DFT results

Task: estimate the r2SCAN+D3(BJ)-ATM result for V_Y× (site 3 of 3) in In1 P6 Sc2 Y3 (P3m1) (48-atom cell).
Answer: density of states within about 0.4 eV of the Fermi level 0.260 states/eV per atom

Q: What does DFT-r2SCAN give for V_Mg× in Ga1 La1 Mg1 (P31m) (27-atom cell)?
A: The density of states within about 0.4 eV of the Fermi level is 0.492 states/eV per atom.

Q: What does DFT-PBE give for V_Sn× in Cd2 Li4 Pb1 Sn1 (R3̄m) (32-atom cell)?
A: The density of states within about 0.4 eV of the Fermi level is 0.316 states/eV per atom.

Q: What does DFT-PBEsol give for V_Th× (20-fold site) in Ni17 Th2 (P6₃/mmc) (38-atom cell)?
A: The density of states within about 0.4 eV of the Fermi level is 1.465 states/eV per atom, the spin polarisation near the Fermi level is -42.64 %, the net spin moment of the cell is 13.31 μB and the largest spin moment on one atom is 0.600 μB.

Task: estimate the PBE+D3(BJ) result for Pt_Se× in Pt2 Se6 Sn1 (R3̄) (36-atom cell).
Answer: density of states within about 0.4 eV of the Fermi level 0.202 states/eV per atom

Q: What does DFT (LDA) give for Al1 Ni1 (P4/mmm) (remark: doubtful)?
A: The density of states within about 0.4 eV of the Fermi level is 0.427 states/eV per atom.

Task: estimate the PBE+D3(BJ) result for La5Bi3 (P63/mcm) (remark: doubtful).
Answer: density of states within about 0.4 eV of the Fermi level 0.919 states/eV per atom

Task: estimate the DFT-PBE result for Ge substituting for Al in MnInAl (Fmmm) (25% Ge).
Answer: density of states within about 0.4 eV of the Fermi level 0.583 states/eV per atom, spin polarisation near the Fermi level -12.21 %, net spin moment of the cell 7.693 μB and largest spin moment on one atom 2.270 μB

Q: What does r2SCAN+D3(BJ) give for NbMoS4 (Cm) (remark: doubtful)?
A: The density of states within about 0.4 eV of the Fermi level is 0.408 states/eV per atom.

Q: What does LDA+SOC give for TiMoSe4 (P-6m2) (remark: doubtful: the average over energy may be far from the value at the Fermi level itself, and can even change the other way)?
A: The density of states within about 0.4 eV of the Fermi level is 0.327 states/eV per atom.

Q: What does DFT-PBE give for B4 Ni3 Os1 (Pm)?
A: The density of states within about 0.4 eV of the Fermi level is 0.370 states/eV per atom.

Q: What does DFT-PBE give for P_S (next to 3 Sn) in Mo1 S8 Sn3 (R3̄m) (1 in 16) (remark: doubtful: the average over energy may be far from the value at the Fermi level itself, and can even change the other way)?
A: The density of states within about 0.4 eV of the Fermi level is 0.452 states/eV per atom.

Task: estimate the optB88-vdW result for V_N× (next to 3 Hf and 3 Zr) in Hf1 N3 Ti1 Zr1 (P3m1) (24-atom cell).
Answer: density of states within about 0.4 eV of the Fermi level 0.389 states/eV per atom

Q: What does DFT-PBEsol give for As_Sb× (site 1 of 2) in As1 Ga2 Sb1 (R3m) (32-atom cell)?
A: The density of states within about 0.4 eV of the Fermi level is 0.044 states/eV per atom.

Q: What does rev-vdW-DF2 give for Au_Ni in MnP-type NiSi (25% Au)?
A: The density of states within about 0.4 eV of the Fermi level is 0.369 states/eV per atom.

Task: estimate the vdW-DF-cx result for Re_Mo in Mo1 S4 Ta1 (P6̄m2) (1 in 4).
Answer: density of states within about 0.4 eV of the Fermi level 0.426 states/eV per atom

Q: What does DFT (LDA) give for Cd_Mg in B4 Hf1 Mg1 (Pmmm) (1 in 4)?
A: The density of states within about 0.4 eV of the Fermi level is 0.205 states/eV per atom.

Q: What does WC give for Nb3Sb (Pm-3n)?
A: The density of states within about 0.4 eV of the Fermi level is 0.601 states/eV per atom.

Q: What does DFT-PBE give for HfZr3Au6In6 (I-42m)?
A: The density of states within about 0.4 eV of the Fermi level is 0.648 states/eV per atom and the energy of mixing from Zr2Au3In3 and Hf2Au3In3 in the P-4m2 structure is 5.726 meV/atom.

Task: estimate the optB88-vdW result for Mo1 Nb1 S2 Se2 (P6̄m2).
Answer: density of states within about 0.4 eV of the Fermi level 0.489 states/eV per atom

Q: What does DFT (LDA) give for Al_Si in Pt1 Si1 V1 (F4̄3m) (25% Al)?
A: The density of states within about 0.4 eV of the Fermi level is 0.823 states/eV per atom.

Q: What does DFT-PBE give for Zn_Cu in fcc Cu (1 in 27)?
A: The density of states within about 0.4 eV of the Fermi level is 0.309 states/eV per atom.

Q: What does DFT-PBEsol give for Cd3 Nb2 P3 Sb1 (R3m)?
A: The density of states within about 0.4 eV of the Fermi level is 0.575 states/eV per atom.

Q: What does DFT-PBEsol give for ZrTa2Nb3N6 (Cm)?
A: The density of states within about 0.4 eV of the Fermi level is 0.274 states/eV per atom.

Task: estimate the AM05 result for Mo1 N2 Nb1 (P3m1).
Answer: density of states within about 0.4 eV of the Fermi level 0.333 states/eV per atom

Q: What does DFT-r2SCAN give for Ta_Nb in Hf1 N3 Nb1 Zr1 (Imm2) (20% Ta)?
A: The density of states within about 0.4 eV of the Fermi level is 0.320 states/eV per atom.

Task: estimate the DFT-r2SCAN result for V_Nb× in C5 Nb2 Ta3 (C2/m) (30-atom cell).
Answer: density of states within about 0.4 eV of the Fermi level 0.262 states/eV per atom

Q: What does LAK give for Siᵢ× in Si3 Ti2 Zr3 (P6₃/mcm) (32-atom cell)?
A: The density of states within about 0.4 eV of the Fermi level is 0.509 states/eV per atom.

Task: estimate the AM05 result for a neutral C interstitial in hcp Ru (P63/mmc) (36-atom cell).
Answer: density of states within about 0.4 eV of the Fermi level 0.769 states/eV per atom

Q: What does rev-vdW-DF2 give for Pt3TeSe5 (P3m1)?
A: The density of states within about 0.4 eV of the Fermi level is 0.287 states/eV per atom.

Q: What does SCAN give for tetragonal SnO?
A: The density of states within about 0.4 eV of the Fermi level is 0.033 states/eV per atom.

Task: estimate the DFT-PBE result for ZrWSi4 (F222).
Answer: density of states within about 0.4 eV of the Fermi level 0.315 states/eV per atom